Computed values

Compound	System	Functional	Remark	Result
amorphous SiO2 with 4.1 OH per nm²	HfCl4 adsorbed on a full inhibitor layer of butyl(dimethylamino)dimethylsilane (bound by SiMe2(nBu)(NMe2) + H* → SiC6H15* + C2H7N; 2.1 per nm²), 1.45 nm² cell, gas at 10 Pa	transition-state theory on r²SCAN+rVV10	not checked against measurements; one patch of a glass that a learned potential made; the slab has a lower form; with estimated vibrations	log10 of the equilibrium fractional coverage of the molecular (non-dissociated) precursor state at 250 °C, ignoring its reactions -5.5
vitreous HfO2	one Ar atom, lowest-energy solute site in one amorphous cell, centred 2.34 Å from the nearest atom of the solute-free host, minimum solute–host separation r(Ar–O) = 2.57 Å	rev-vdW-DF2 on r²SCAN+rVV10 geometries	not checked against measurements; a learned potential made the glass; bonds of the glass change	dissolution energy (referenced to the free gas, negative if favorable) 1.75 eV